{"formula": "amorphous SiC:H with a hydrogen content of 42 at.% (simulation cell Si₄₀C₄₄H₆₀)", "case": "reaction Si-C + HBr → Si-Br + H-C of one molecule with one Si-C bond, one 1.88 Å target bond screened for a low TS, attacked Si coordinated by 3 C and 1 Si, leaving C coordinated by 2 H and 2 Si at 111°, 111° and 112° to the bond", "xc": "rev-vdW-DF2 on r²SCAN+rVV10 geometries", "remark": "not checked against measurements; the glass is a bond-switching model", "energy of the molecule beside the bond before it reacts (relative to the free gas and the empty glass) [eV]": -0.27}
{"formula": "Cr(CO)₅ + N₂ dissociation channel of the isolated Cr(CO)₅(N₂) molecule", "xc": "ωB97M-V//ωB97X-D3(BJ)", "remark": "not checked against measurements", "bond dissociation energy at 0 K [eV]": 0.80}
{"formula": "α-cristobalite SiO₂(101) slab bearing 4.9 single silanols (≡Si-OH) per square nanometer of surface", "case": "loss peak (mostly the O-H stretch of weakly hydrogen-bonded OH bonded to Si; the higher in wavenumber of 2 such) in the infrared difference spectrum (after less before, reacting groups only, field normal to the surface, 20 cm-1 line width) of the step O-HfCl3* + O → O-HfOCl2* + Cl (earlier: HfCl4 binds at O-H and loses Cl as HCl), slab model with a cell area of 1.6 nm²", "xc": "r²SCAN+rVV10", "remark": "not checked against measurements; the product may have lower forms", "infrared intensity lost (per cell, as that of one line of the same height) [km/mol]": 70}
{"formula": "wurtzite GaN", "sg": "P6₃mc", "case": "Fe_Ga-Beᵢ complex, charge +2, spin 5/2, about Cs symmetry, nucleus: Ga with 4 N at 1.94 to 1.96 Å, 3.22 Å from the atom with the most spin, mean of 2 alike", "xc": "PBEsol on HSE06 geometries", "remark": "the isotropic part lacks core polarization", "isotropic ⁶⁹Ga hyperfine coupling a [MHz]": 8.26, "axial ⁶⁹Ga hyperfine coupling b (A∥ = a + 2b) [MHz]": 1.38}
{"formula": "interstitial hydrogen just below the palladium (111) surface", "case": "1.7 × 10¹⁴ H atoms/cm², most stable position in the 2.15–4.3 Å depth range", "xc": "RPBE on rescaled rev-vdW-DF2 geometries", "absorption energy (H taken from gaseous ½ H2, negative if exothermic) [eV]": 0.06}
{"formula": "Mg diffusion along the (10-11)[1-210] symmetric tilt grain boundary in hcp Ru", "xc": "DFT (PBEsol)", "remark": "the same calculation in r2SCAN missed its lab check", "segregation energy from its most stable site in bulk Ru (negative if bound) [eV]": -0.33}
{"formula": "pristine surface of amorphous Al₂O₃", "case": "O atom (bonded to C, and to Al of the surface) of intact adsorbed acetylacetone (enol), surface coverage 0.90 nm⁻²", "xc": "PBEsol ΔSCF on r²SCAN+rVV10 geometries", "remark": "one small patch, and a learned potential made the glass; at best metastable, as a reacted form is lower", "core-level O 1s binding energy (from the vacuum level of the adsorbate-free surface, calibrated to one measured line) [eV]": 537.45, "core-level O 1s binding-energy shift (relative to the substrate's own line) [eV]": 0.56}
{"formula": "indium on the phosphorus site near the Al₂O₃/indium-terminated InP(001) interface", "case": "7.8 Å into the InP from interface 2, the lower cation-terminated (001) face of InP against Al2O3, at a site bonded to 4 In", "xc": "HISS", "remark": "one site in one model; the same calculation in HSE06 missed its lab check", "effective correlation energy U (charge +1) [eV]": 0.32, "effective correlation energy U (charge 0) [eV]": 0.38, "effective correlation energy U (charge -1) [eV]": 0.44}